According to DD-PBE0 on HSE06 geometries, the complex formed by substitutional carbon on the oxygen site and substitutional yttrium on the zirconium site in monoclinic zirconia (charge 0, spin 1/2, on the O site with 3 Zr at a mean 2.09 Å, about C1 symmetry, nucleus: Zr with 6 O at 2.09 to 2.31 Å and 1 C at 2.25 Å, 2.25 Å from the atom with the most spin) has a quadrupole coupling eQVzz/h of ⁹¹Zr of -28.7 MHz and a net spin on the atom (in its Voronoi cell) of 0.017 electrons.